At the rev-vdW-DF2 level, (CH3)3CNH2 adsorbed on Rh(111) precovered with 9.9 F per nm² (1.01 nm² cell) (remark: this method missed its lab check on clean surfaces) shows a ΔE_ads (negative for stable adsorption) of -2.39 eV and a change in adsorption energy relative to the clean surface (positive = weaker binding) of -0.95 eV.